First-principles data

According to r²SCAN+rVV10//rev-vdW-DF2, decomposition of adsorbed Ir(CH2CHCH2)(CO)2 to adsorbed Ir(CO)2 and adsorbed CH2CHCH2 on the Ir(111) surface (remark: this method puts whole depositions too far uphill) has a reaction energy with each species adsorbed separately of 0.05 eV.

At the r²SCAN+rVV10 level, the reaction [S]* + Hf(OiPr)4 → OiPr* + [S]Hf(OiPr)3 (Hf(OiPr)4 = tetraisopropoxohafnium) at a full inhibitor layer of butanethiol (bound by BuSH → C4H9* + S* + ½ H2; 2.7 per nm²), less one molecule per cell, on bare W(110) (1.48 nm² cell) (remark: not checked against measurements) shows a reaction energy from the separated reactants to the separated products of 3.87 eV.

At the r²SCAN+rVV10 level, the reaction O-H* + SiMe3(NMe2) → O-SiMe3* + HNMe2 (SiMe3(NMe2) = (dimethylamino)trimethylsilane) on HfO2(-111) (monoclinic, hydroxylated, terminal OH 2.3/nm², bridging OH 2.3/nm²) (1.31 nm² supercell) (remark: not checked against measurements; the reference surface relaxed to a lower form) shows a ΔE, separated reactants → adsorbed products of -1.46 eV, a reaction energy from the separated reactants to the separated products of -1.08 eV and an E_des of the gaseous product of 0.38 eV.

At the rev-vdW-DF2 on r²SCAN+rVV10 geometries level, the reaction Si-Si + NH3 → Si-NH2 + H-Si of one molecule with one Si-Si bond in a-Si:H (10% H, H12Si108 cell) (mean of representative bonds, n = 3) (remark: the same calculation in r2SCAN+rVV10 missed its lab check on reaction energies; a learned potential made the glass; some cells of the glass have a lower form; many such bonds gave no path; at some sites the search may have missed a lower form) shows an overall reaction energy from the free gas molecule and guest-free glass to the product (negative if downhill) of 1.40 eV.

According to optB88-vdW//rev-vdW-DF2, decomposition of adsorbed CH3C(C)(CH3)NH2 to adsorbed CH3C(C)CH3 and adsorbed NH2 on the Rh(111) surface (remark: not checked against measurements) has a reaction energy with each species adsorbed separately of -0.25 eV.

At the optB88-vdW//rev-vdW-DF2 level, surface decomposition of Al(CH2CHCH2)* to Al* + CH2CHCH2* on the mixed Al/Ni termination of NiAl(110) (remark: this method puts whole depositions too far uphill) shows a reaction energy with each species adsorbed separately of 0.81 eV.

According to rev-vdW-DF2 on r²SCAN+rVV10 geometries, the reaction Si-N + H2O → Si-OH + H-N of one molecule with one Si-N bond in Si4O5N2 (amorphous) (one representative bond, length 1.76 Å, reacting Si center with 3 O and 1 N neighbors, departing N with 3 Si at 111° and 119° relative to the bond) (remark: the same calculation in r2SCAN+rVV10 missed its lab check on reaction energies; a learned potential made the glass) has an overall reaction energy from the free gas molecule and guest-free glass to the product (negative if downhill) of 0.56 eV.

At the optB88-vdW//rev-vdW-DF2 level, the reaction Ru(cyclo[C(CHCH3)CHCHCHCH])(EtCp)* → Ru(EtCp)* + cyclo[C(CHCH3)CHCHCHCH]* on Ru(10-11) (remark: this method puts whole depositions too far uphill) shows a reaction energy with each species adsorbed separately of -0.73 eV.

At the r²SCAN+rVV10 level, the reaction N-H* + HfCl4 → N-HfCl3* + HCl at a full inhibitor layer of dichlorodimethylsilane (bound by SiMe2Cl2 + H* → SiC2H6Cl* + HCl; 2.6 per nm²), less one molecule per cell, on a-Si3N4 with an areal density of 4.3 per nm² for NH2 and 4.3 per nm² for NH (1.16 nm² supercell) (remark: not checked against measurements; its edge-sharing tetrahedra may be unusually reactive; one patch of a glass that a learned potential made; the slab has a lower form) shows a reaction energy from the separated reactants to the separated products of -0.07 eV.

According to RPBE//rev-vdW-DF2, the surface dissociation step TiI3* + * → TiI2* + I* on N/Ti-terminated TiN(100) (remark: this method puts whole depositions too far uphill) has a reaction energy with each species adsorbed separately of 0.29 eV.

According to r²SCAN+rVV10, the reaction Cl* + H* → HCl(g) (recombinative desorption) at neighbouring atoms of two dimers in one row (Ge-Cl and Ge-H) on otherwise H-capped Ge(001)-(2×1) slab in which one B replaces the other atom of the first atom's dimer (B not H-terminated, 2.56 nm² slab cell) (remark: not checked against measurements) has a ΔE to the non-interacting products (reaction energy) of 2.22 eV.

According to r²SCAN+rVV10//rev-vdW-DF2, the reaction Ni(iPr-dad)* → Ni* + iPr-dad* on Ni-terminated δ-Ni2Si(100) (axes b < a < c) (iPr-dad: 1,4-diisopropyl-1,4-diazabutadiene) (remark: this method puts whole depositions too far uphill) has a reaction energy with each species adsorbed separately of 0.15 eV.

According to HSE06-D3(BJ)//r²SCAN+rVV10 with a ωB97M-V cluster correction, the reaction Cl* + H* → HCl(g) (recombinative desorption) at neighbouring atoms of two dimers in one row (Si-Cl and Si-H) on otherwise H-covered Si(001)-2×1, calculated in a cell of four dimers (1.18 nm² surface cell) (remark: not checked against measurements) has a pre-desorption reaction energy (to adsorbed products) of 3.17 eV.

According to rev-vdW-DF2, the reaction SiCH3* → CH3* + Si* on Al-terminated θ-CuAl2(001) (remark: not checked against measurements) has a reaction energy with each species adsorbed separately of -0.17 eV.

At the RPBE//rev-vdW-DF2 level, the reaction CH4* → CH3* + H* on Si-terminated ZrSi2(021) (axes c < a < b) (remark: not checked against measurements) shows a reaction energy with each species adsorbed separately of -0.40 eV.

According to rev-vdW-DF2//r²SCAN+rVV10, the reaction BuSH → SBu* + H* (by S-H scission; BuSH = butanethiol) on clean copper (110) surface (1.08 nm² supercell) (remark: not checked against measurements) has a reaction energy with the products still adsorbed and the surface annealed, referenced to the separated reactants of -1.76 eV.

According to optB88-vdW//rev-vdW-DF2, the fragmentation of surface-bound Al(N(CH3)2)(CH3)2 into Al(CH3)2 and N(CH3)2 adsorbates on the aluminum-terminated (110) facet of Al3Ti (remark: this method puts whole depositions too far uphill) has a reaction energy with each species adsorbed separately of 0.07 eV.

According to RPBE//rev-vdW-DF2, the decomposition of adsorbed SiI3N(C(CH3)(NCH3))(CH3) to adsorbed N,N'-dimethylacetamidinate and adsorbed SiI3 over Si-terminated NiSi2(111) (Me-amd: N,N'-dimethylacetamidinate) (remark: not checked against measurements; a lower, chelated state may have been missed) has a reaction energy with each species adsorbed separately of -1.58 eV.

According to r²SCAN+rVV10//rev-vdW-DF2, the reaction MoH2Cp2* → MoHCp2* + H* on Si-terminated hexagonal MoSi2(10-11) (remark: this method puts whole depositions too far uphill; the surface itself rearranges) has a reaction energy with each species adsorbed separately of -1.46 eV.

According to rev-vdW-DF2, the reaction Ru(acac)* + H* → Ru* + Hacac* on Al-terminated RuAl(100) (Hacac: acetylacetone (enol), acac: acetylacetonate) (remark: this method puts whole depositions too far uphill) has a reaction energy with each species adsorbed separately of 0.39 eV.

According to optB88-vdW//rev-vdW-DF2, *SiCl4 → *SiCl3 + *Cl on C54-TiSi2(111) (Si-terminated) (remark: not checked against measurements) has a reaction energy with each species adsorbed separately of -0.65 eV.

At the r²SCAN+rVV10//rev-vdW-DF2 level, Al(CH3CH(CH2)CH3)2(Me-amd)* → Al(CH3CH(CH2)CH3)(Me-amd)* + CH3CH(CH2)CH3* on the Al/Co-terminated CoAl(110) surface (Me-amd: N,N'-dimethylacetamidinate) (remark: this method puts whole depositions too far uphill; the program warned about an electronic state; the slab's lower magnetic state isn't used) shows a reaction energy with each species adsorbed separately of -0.64 eV.

According to rev-vdW-DF2//r²SCAN+rVV10, the etch step (*Ge)2(*GeCl)GeCl + Cl(g) → (*Ge)(*GeCl)GeCl2 + *Ge• (Cl• breaking the Ge-Ge back bond) on Ge(100)-(2×1), with one Cl on each dimer atom (1.28 nm² cell) (remark: not checked against measurements; its electronic state is in doubt; without the halogen atom's spin-orbit coupling) has an E_rxn at the lowest-energy site found, separated reactants → product of -1.62 eV.

At the r²SCAN on r²SCAN+rVV10 geometries level, the reaction Si-O + HBr → Si-Br + H-O of one molecule with one Si-O bond in organosilicate glass (SiCOH) with CH3/Si = 1 (Si22C22O33H66 model) (for one representative 1.63 Å Si–O bond, attacked Si coordinated by 3 O and 1 C, leaving O by 2 Si, Si–O–Si angle 133°) (remark: the same calculation in r2SCAN+rVV10 missed its lab check on reaction energies; the glass is a bond-switching model) shows an overall reaction energy from the free gas molecule and guest-free glass to the product (negative if downhill) of 0.76 eV.

At the rev-vdW-DF2 level, the reaction Mo(N(CH3)2)2* + O* → Mo(CH3NCH2)(N(CH3)2)* + OH* on Mo(110) (remark: this method puts whole depositions too far uphill) shows a reaction energy with each species adsorbed separately of 0.35 eV.

At the r²SCAN+rVV10 level, the reaction Al-N + HF → Al-F + H-N of one molecule with one Al-N bond in AlN (amorphous) (reaction at one typical 1.86 Å bond, where the attacked Al has 4 N ligands and the departing N binds 4 Al at 84°, 112° and 136° to that bond) (remark: this method missed its lab check on reaction energies; a learned potential made the glass; other bonds change too; the search is unsure in glasses with a metal; the molecule falls apart with no barrier; the attacked bond doesn't fully break) shows an overall reaction energy from the free gas molecule and guest-free glass to the product (negative if downhill) of -0.05 eV.

According to ωB97M-V//r²SCAN+rVV10, the ligand transfer F* + SiCl4 → Cl* + SiFCl3, which hands Cl to a top La atom (originally bonded to 9 F; already with 1 Cl in place of as many F) on LaF3(0001) facet (1.33 nm² surface cell) (remark: not checked against measurements; other bonds change too) has a reaction energy from the separated reactants to the separated products of -0.64 eV, a reaction energy to the adsorbed products, referenced to the separated reactants, excluding desorption of -1.32 eV and a desorption energy of the volatile product of 0.68 eV.

At the HSE06-D3(BJ)//r²SCAN+rVV10 level, the reaction BH3(g) → BH2* + H* (dissociative adsorption; BH2 goes to the C atom and H to the Si atom) at an atom of a step's edge and the lower terrace's nearest (bare C and bare Si) on otherwise hydrogen-terminated 4H-SiC(0001) surface with steps one bilayer high (2.62 nm² surface cell) (remark: not checked against measurements) shows an E(product) − E(separated reactants) of -4.12 eV.

According to PBE0-D3(BJ) on r²SCAN+rVV10 geometries, the reaction Al-O + H2O → Al-OH + H-O of one molecule with one Al-O bond in Zr2Al2O7 (amorphous) (for cleavage of an individual 1.75 Å Al–O bond chosen for a low-lying transition state, target Al bearing 4 O, departing O shared by 2 Al and 1 Zr at 108° and 112° to that bond) (remark: the same calculation in r2SCAN+rVV10 missed its lab check on reaction energies; a learned potential made the glass; other bonds change too; the search is unsure in glasses with a metal; the molecule falls apart with no barrier; the attacked bond doesn't fully break) has an overall reaction energy from the free gas molecule and guest-free glass to the product (negative if downhill) of -0.54 eV.

At the rev-vdW-DF2//r²SCAN+rVV10 level, the reaction O-H* + HfCl4 → O-HfCl3* + HCl at a full inhibitor layer of acetylacetone (enol) (bound by Hacac + OH* → C5H7O2* + H2O; 2.8 per nm²) on Co native oxide surface model: wurtzite CoO(0001), 5.7 OH/nm², all bridging (1.40 nm² supercell) (remark: not checked against measurements; this method nearly closes the oxide's gap) shows a reaction energy from the separated reactants to the separated products of -0.94 eV.

At the RPBE//r²SCAN+rVV10 level, the reaction O-H* + SiMe3(NMe2) → O-SiMe3* + HNMe2 (first ligand exchange) on hydroxylated α-Al2O3(1-102), with 4.1 terminal OH and 4.1 bridging OH per nm² (1.22 nm² surface cell) (remark: not checked against measurements) shows an energy of the separated products relative to the separated reactants, at the best site found of -0.48 eV.

At the HSE06-D3(BJ)//r²SCAN+rVV10 level, the reaction O-H* + ZrCp(NMe2)3 → O-Zr(NMe2)3* + CpH (ZrCp(NMe2)3 = (cyclopentadienyl)tris(dimethylamido)zirconium) on amorphous SiO2 with 4.1 OH per nm² (1.45 nm² cell) (remark: not checked against measurements; includes a surface proton's move; one patch of a glass that a learned potential made; the slab has a lower form) shows a ΔE, separated reactants → adsorbed products of -1.12 eV, a reaction energy from the separated reactants to the separated products of -0.74 eV and an E_des of the gaseous product of 0.38 eV.